Calculated properties

## Al2 Ga3 In1 N6 [#156]
PET-MAD-S 1.6 (machine-learned potential) results
elastic constant C44: 81.31 GPa

## beta-Hg2MoO4, +2.4% uniaxial deformation along [001], cell otherwise fixed
r2SCAN+D3(BJ) results
mean distance to the nearest neighbour: 1.890 Å
shortest distance from Hg to its first shell of neighbours: 2.171 Å
longest distance from Hg to its first shell of neighbours: 2.206 Å

## Ag1 N1 O2 [#44]
LDA results
remark: without LO-TO splitting
highest zone-center phonon: 1305 cm-1

## RuCoPdNi [Pmmm], -3% biaxial strain in the (001) plane
PBEsol results
magnetic moment: 0.91 μB/atom

## Se1 Te1 W1, 2D form, under an in-plane biaxial strain of +2.4%
HSE06@PBE results
ionization potential: 5.01 eV

## I1 In1 Te1, 2D form, uniaxially strained by +3% along a shortest lattice vector
PBE results
computed smallest direct gap: 1.867 eV

## N3 Nb2 V1 [#71], at 3 gigapascals
PBEsol results
lattice constant a: 3.019 Å
lattice constant b: 4.296 Å
lattice constant c: 9.075 Å
density: 7.867 g/cm³
mean distance to the nearest neighbour: 2.109 Å
shortest distance from V to its first shell of neighbours: 2.068 Å

## MgLu [Pm-3m], on the lattice of MgY
r²SCAN results
computed band gap: 0.00 eV

## La2Sn2O7 [Fd-3m], -4.5% biaxial strain in the (001) plane, other dimensions held
PBEsol results
hole mass (harmonic mean over directions): 0.965 m_e
energy relative to the unstrained cell: 76.97 meV/atom
mean in-plane stress, positive in tension: -21.26 GPa

## CoNiAl2 [Pm], +1.6% biaxial strain in the (001) plane
PBEsol results
density of states within about 0.2 eV of the Fermi level: 0.654 states/eV per atom
spin polarisation near the Fermi level: -15.00 %
largest spin moment on one atom: 0.493 μB
energy relative to the unstrained cell: 5.878 meV/atom
mean in-plane stress, positive in tension: 4.851 GPa

## Ag6 Sb1 Sn1 [#25], under biaxial strain of +1% in the (001) plane
PBE results
remark: doubtful
energy relative to the unstrained cell: 1.237 meV/atom

## Si7 Sn1 [#215], under biaxial strain of -0.5% in the (001) plane
PET-OMAD-S (machine-learned potential) results
energy relative to the unstrained cell: 0.368 meV/atom
mean in-plane stress, positive in tension: -0.574 GPa